Simulation summary

| Formula | Functional | Remark | Result | experiment |
|---|---|---|---|---|
| Ba₂PbO₄(001) contacted by Ir(100) | r²SCAN+rVV10 with HSE06 band edges | this method failed a lab check: a barrier's change between two metals on one substrate | n-type SBH -0.216 eV; p-type SBH 2.63 eV | - |
| NdOBr(001) contacted by hexagonal Co(101̄0) | r²SCAN+rVV10 with HSE06 band edges | this method failed a lab check: a barrier's change between two metals on one substrate; 4f levels left out | n-type SBH 1.42 eV; p-type SBH 4.08 eV | - |
| zinc-blende BN(110) contacted by FeCo(110) | r²SCAN+rVV10 with HSE06 band edges | this method failed a lab check: a barrier's change between two metals on one substrate | n-type SBH 2.90 eV; p-type SBH 2.90 eV | - |
| Pbcn FeAl3Si2(001) on Imma SiB3(100) | r²SCAN+rVV10 with HSE06 band edges | this method failed a lab check: a barrier's change between two metals on one substrate | n-type SBH 1.08 eV; p-type SBH 1.11 eV | - |
| BeTe(100) contacted by Pt(100), fit 2 | r²SCAN+rVV10 with HSE06 band edges | this method failed a lab check: a barrier's change between two metals on one substrate | n-type SBH 2.23 eV; p-type SBH 0.153 eV | - |
| Sc(0001)/rock salt-structured LiF(110) interface | r²SCAN+rVV10 with HSE06 band edges | - | n-type SBH 3.85 eV | - |
| BeTe(001)–Ti interface | r²SCAN with HSE06 band edges | this method failed a lab check: a barrier's change between two contacts on one III–V crystal; this method failed a lab check: a barrier's change between two nitrides or other such compounds on Si or Ge | n-type SBH 1.61 eV; p-type SBH 0.797 eV | - |
| Sr₃SiO(010) contacted by In(110), fit 2 | r²SCAN+rVV10 with HSE06 band edges | this method failed a lab check: a barrier's change between two metals on one substrate | n-type SBH 0.681 eV; p-type SBH 0.00182 eV | - |
| Pa-3 CuS2(100) on Fm-3m CaSe(100) | r²SCAN+rVV10 with HSE06 band edges | this method failed a lab check: a barrier's change between two metals on one substrate | n-type SBH 2.45 eV; p-type SBH 0.393 eV | - |
| zinc-blende BN(111)B contacted by TaN(101̄0) (P6̄2m), fit 3 | r²SCAN+rVV10 with HSE06 band edges | this method failed a lab check: a barrier's change between two metals on one substrate | n-type SBH 4.44 eV | - |
| cubic ZnS(100) contacted by fcc Co(100) | r²SCAN+rVV10 with HSE06 band edges | this method failed a lab check: a barrier's change between two metals on one substrate | n-type SBH 2.01 eV; p-type SBH 1.40 eV | - |
| MgSb₂O₆(100) contacted by WN(101̄0) | r²SCAN+rVV10 with HSE06 band edges | this method failed a lab check: a barrier's change between two metals on one substrate | n-type SBH -0.240 eV; p-type SBH 3.51 eV | - |
| GaF₃(011̄2) contacted by TiSi₂(010) (Cmcm) | r²SCAN+rVV10 with HSE06 band edges | this method failed a lab check: a barrier's change between two metals on one substrate | n-type SBH 2.21 eV; p-type SBH 5.55 eV | - |
| rhombohedral Ga₂O₃(0001) contacted by hexagonal La(0001) | r²SCAN+rVV10 with HSE06 band edges | this method failed a lab check: a barrier's change between two metals on one substrate | n-type SBH 0.326 eV; p-type SBH 4.31 eV | - |
| BeO(101̄0) contacted by Cu₃Al(100) | r²SCAN+rVV10 with HSE06 band edges | this method failed a lab check: a barrier's change between two metals on one substrate | n-type SBH 4.93 eV; p-type SBH 4.66 eV | - |
| Bi on Si(001) | r²SCAN with HSE06 band edges | - | n-type SBH 0.581 eV; p-type SBH 0.538 eV | - |
| Ta(110)/rhombohedral oxyfluoride-structured YOF(0001) interface | r²SCAN+rVV10 with HSE06 band edges | - | n-type SBH 2.59 eV | - |
| cubic ZnS(100) contacted by Bi(0001) | r²SCAN+rVV10 with HSE06 band edges | this method failed a lab check: a barrier's change between two metals on one substrate | n-type SBH 1.86 eV; p-type SBH 1.54 eV | Bi on ZnS: Schottky barrier for electrons = 1.14 eV (300 K, n-type, highest reported value) |
| SrS(100) contacted by Y₄C₅(010) | r²SCAN+rVV10 with HSE06 band edges | this method failed a lab check: a barrier's change between two metals on one substrate | n-type SBH 0.762 eV; p-type SBH 2.65 eV | - |
| ZnTe(110) contacted by Au(111) | r²SCAN+rVV10 with HSE06 band edges | this method failed a lab check: a barrier's change between two metals on one substrate | n-type SBH 1.24 eV; p-type SBH 0.792 eV | Au on ZnTe: Schottky barrier for holes = 0.65 eV |
| Cu₃AsS₄(010) contacted by Co₂Si(001) | r²SCAN+rVV10 with HSE06 band edges | this method failed a lab check: a barrier's change between two metals on one substrate | n-type SBH 0.485 eV; p-type SBH 0.484 eV | - |
| SiGe(100)–Yb₃Si₅ interface | r²SCAN with HSE06 band edges | - | n-type SBH 0.309 eV; p-type SBH 0.725 eV | - |
| ZnSe(100) contacted by TiAl(110) | r²SCAN+rVV10 with HSE06 band edges | this method failed a lab check: a barrier's change between two metals on one substrate | n-type SBH 0.972 eV; p-type SBH 1.37 eV | - |
| CaGe2 on Si(111) | r²SCAN with HSE06 band edges | - | n-type SBH 0.200 eV; p-type SBH 0.919 eV | - |
| GaP(110)–Pt interface | r²SCAN with HSE06 band edges | this method failed a lab check: a barrier's change between two contacts on one III–V crystal; this method failed a lab check: a barrier's change between two nitrides or other such compounds on Si or Ge | n-type SBH 1.42 eV; p-type SBH 0.812 eV | Pt on GaP: Schottky barrier for electrons = 1.45 eV (300 K, n-type, chemically etched surface, photoresponse), Schottky barrier for holes = 0.84 eV ((110) face, laterally homogeneous, image-force corrected, I/V) |
| CeO₂(110) contacted by VRh₃(110) | r²SCAN+rVV10 with HSE06 band edges | this method failed a lab check: a barrier's change between two metals on one substrate | n-type SBH 0.750 eV; p-type SBH 2.73 eV | - |
| trigonal La₂O₃(0001) contacted by Al(111), fit 3 | r²SCAN+rVV10 with HSE06 band edges | this method failed a lab check: a barrier's change between two metals on one substrate | n-type SBH 1.56 eV; p-type SBH 3.71 eV | - |
| Cd(0001)/1L-HfS₂ junction | r²SCAN+rVV10 with HSE06 band edges | this method failed a lab check: a barrier's change between two contacts, against spectra | n-type SBH 0.234 eV; p-type SBH 1.82 eV | - |
| Ge(110) contacted by WC(101̄1), fit 3 | r²SCAN+rVV10 with HSE06 band edges | this method failed a lab check: a barrier's change between two metals on one substrate | n-type SBH 0.676 eV; p-type SBH -0.00540 eV | - |
| AlN(101̄0) contacted by ZrPtGe(001) | r²SCAN+rVV10 with HSE06 band edges | this method failed a lab check: a barrier's change between two metals on one substrate | n-type SBH 3.02 eV; p-type SBH 2.62 eV | - |
| C2/m CuAl(001) on Fm-3m CaS(100) | r²SCAN+rVV10 with HSE06 band edges | this method failed a lab check: a barrier's change between two metals on one substrate | n-type SBH 0.821 eV; p-type SBH 2.57 eV | - |
| monolayer MoSi2N4 on Ru(10-10) | r²SCAN+rVV10 with HSE06 band edges | this method failed a lab check: a barrier's change between two contacts, against spectra | n-type SBH 0.162 eV; p-type SBH 2.21 eV | - |